{"compound": "orthorhombic La2RuGe", "space_group": "Amm2, No. 38", "method": "r2SCAN meta-GGA", "density of states N(E) averaged over approximately E_F ± 0.2 eV [states/eV per atom]": 0.473, "avg. Fermi velocity v_F [10⁵ m/s]": 3.527, "intraband plasma frequency ω_p (isotropic average) [eV]": 2.575, "⟨ρλ⟩ (orientational average) [10⁻¹⁶ Ω m²]": 33.49}
{"compound": "hexagonal Mn2N", "space_group": "P63/mmc, No. 194", "system": "(0001) plane strained biaxially by +3.6%, remaining dimensions unchanged", "method": "vdW-DF-cx", "density of states N(E) averaged over approximately E_F ± 0.2 eV [states/eV per atom]": 0.890, "E_strained − E_unstrained [meV atom⁻¹]": 48.52, "avg. in-plane stress (+ = tension) [GPa]": 23.45}